DFT results

At the rev-vdW-DF2 level, the reaction Rh(CH2CHCHCH2)(Cp)* → Rh(CH2CHCCH2)(Cp)* + H* on Rh(111) precovered with 7.6 CO per nm² (1.57 nm² cell) (remark: this method missed its lab check on clean surfaces' barriers; an adsorbate's ring lies on the surface, and has nearly left its metal) shows an activation energy (Ea) relative to the adsorbed reactant state of 1.32 eV.
At the optB88-vdW//rev-vdW-DF2 level, CH4* → CH3* + H* on Cl-precovered, Si-terminated NbSi2(10-12) (3.9 Cl/nm²) (simulation cell of 1.53 nm² in the surface plane) (remark: the same calculation in rev-vdW-DF2 missed its lab check on clean surfaces' barriers) shows an activation energy (Ea) relative to the adsorbed reactant state of 1.46 eV, a reverse activation barrier from the separately adsorbed products of 1.60 eV, an apparent activation energy relative to the gas-phase reactant of 1.25 eV and a difference in gas-referenced transition-state energy between the covered and clean surfaces (covered − clean) of 0.25 eV.